Crystal & System & Functional & Length of the breaking C–H bond [Å] & Mayer bond order of the scissile carbon–hydrogen bond & r_N–H (forming bond) [Å] & Mayer bond order of the developing nitrogen–hydrogen bond \\
\hline
transition state of the gas-phase abstraction Cu(acac)2 + NH2 → Cu(CH3C(O)CHC(CH2)O)(acac) + NH3 & triplet path; acac: acetylacetonate & ωB97X-D3(BJ) & 1.30 & 0.57 & 1.29 & 0.50 \\
transition state of the gas-phase abstraction Ir(Me-amd)(CO)2 + NH2 → Ir(CH3NC(CH3)NCH2)(CO)2 + NH3 & doublet path; Me-amd: N,N'-dimethylacetamidinate & ωB97X-D3(BJ) & 1.22 & 0.69 & 1.60 & 0.22 \\